First-principles data

| Crystal | Space group | Case | Method | Result |
|---|---|---|---|---|
| MgZr2In | I4/mmm | - | hybrid DFT (HSE06) | average DOS within approximately ±0.2 eV of the Fermi level 0.724 states/eV per atom; average v_F 4.675 10⁵ m/s |
| Ti3Pt5 | P4/mmm | (110) surface, 4.7 Å film | DFT (r2SCAN) | average DOS within approximately ±0.2 eV of the Fermi level 0.761 states/eV per atom |
| V4CrMn(110) surface | #123 | 8.1 Å film | HSE12s | average DOS within approximately ±0.2 eV of the Fermi level 0.756 states/eV per atom |
| CuSbSe(100) surface | #31 | 5.7 Å film | DFT (PBEsol) | average DOS within approximately ±0.2 eV of the Fermi level 0.212 states/eV per atom |
| HfTiS2Se2 | #6 | nanosheet, 3 layers | DFT (LDA) | average DOS within approximately ±0.2 eV of the Fermi level 0.127 states/eV per atom |
| HfTiC2 | - | (100) film, about 10 Å thick ({110} on the underlying cubic axes), with Cr for the outermost Ti | HISS | average DOS within approximately ±0.2 eV of the Fermi level 0.100 states/eV per atom; spin polarization near the Fermi level 49.87 %; maximum local spin moment 2.594 μB |
| IrNi(001) surface | #141 | 9.3 Å film | r²SCAN+rVV10 | average DOS within approximately ±0.2 eV of the Fermi level 1.469 states/eV per atom |
| Au2Al(001) surface | #62 | 17.7 Å film | MS-B86bl | average DOS within approximately ±0.2 eV of the Fermi level 0.289 states/eV per atom |
| Co8N | #225 | - | DFT (PBEsol) | average DOS within approximately ±0.2 eV of the Fermi level 1.116 states/eV per atom; spin polarization near the Fermi level -54.15 %; Hill shear modulus 114.4 GPa; Young's modulus E in the Hill approximation 297.6 GPa; C11 369.4 GPa; C12 189.0 GPa |
| La3Pd2Si2N3(100) surface | #139 | 7.7 Å film | r²SCAN+SOC | average DOS within approximately ±0.2 eV of the Fermi level 0.478 states/eV per atom |
| Ni3Si | Pm-3m | (311) surface, 6.3 Å film | DFT (r2SCAN) | average DOS within approximately ±0.2 eV of the Fermi level 0.902 states/eV per atom |
| Ta8Au(110) surface | #139 | 13.6 Å film | r²SCAN+SOC | average DOS within approximately ±0.2 eV of the Fermi level 0.960 states/eV per atom |